First-principles data

1. non-crystalline Zr0.7La0.3O1.345N0.336: r²SCAN+rVV10 (remark: a learned potential made the glass; this method failed its lab check; its conductivities tend to be low) Allen-Feldman thermal conductivity at 300 K 0.859 W/(m K), thermal diffusivity at 300 K 0.373 mm²/s
2. amorphous Sb43Si19Se28Te10: r²SCAN with HSE06's shift (remark: a learned potential made the glass; this method failed a lab check: Tauc gap, between like materials) calculated Tauc gap 0.675 eV
3. non-crystalline 49.1ZrO2–13.8La2O3–25.2SiO2–11.9Y2O3 (mol%): r²SCAN+rVV10 (remark: a learned potential made the glass) harmonic heat capacity (100 K) 0.187 J/(g K), harmonic heat capacity (150 K) 0.281 J/(g K), harmonic heat capacity (200 K) 0.353 J/(g K), harmonic heat capacity (250 K) 0.406 J/(g K), harmonic heat capacity (300 K) 0.444 J/(g K), harmonic heat capacity (400 K) 0.495 J/(g K)
4. amorphous B37H30N25C8 at 2.038 g/cm³: r²SCAN+rVV10 (remark: a learned potential made the glass) harmonic heat capacity (500 K) 1.67 J/(g K), harmonic heat capacity (600 K) 1.87 J/(g K)
5. non-crystalline Hf0.64Sc0.28Zr0.08O1.307N0.369: r²SCAN+rVV10 (remark: a learned potential made the glass; this method failed its lab check; its conductivities tend to be low) Allen-Feldman thermal conductivity (100 K) 0.407 W/(m K), Allen-Feldman thermal conductivity (150 K) 0.570 W/(m K), Allen-Feldman thermal conductivity (200 K) 0.693 W/(m K), Allen-Feldman thermal conductivity (250 K) 0.782 W/(m K), Allen-Feldman thermal conductivity (400 K) 0.923 W/(m K), Allen-Feldman thermal conductivity (500 K) 0.966 W/(m K)
6. non-crystalline Hf16.67Si16.67O66.67, interstitial O (O_i), averaged over sites: HSE06 (remark: this method failed its lab check; a learned potential made the glass) transition level above valence band (+1/0) 1.12 eV, transition level below conduction band (+1/0) 4.82 eV, transition level above valence band (0/-1) 2.27 eV, transition level below conduction band (0/-1) 3.67 eV, transition level above valence band (-1/-2) 2.06 eV, transition level below conduction band (-1/-2) 3.88 eV
7. amorphous Hf44Al29Si17Zr10 oxynitride with 19% N: r²SCAN+rVV10 (remark: a learned potential made the glass) electronic dielectric constant 3.95, static dielectric constant 13.7
8. amorphous Sb32Si13Te55: r²SCAN+rVV10 (remark: a learned potential made the glass) mean Born charge (Sb) 2.24 e, mean Born charge (Si) 1.71 e, mean Born charge (Te) -1.73 e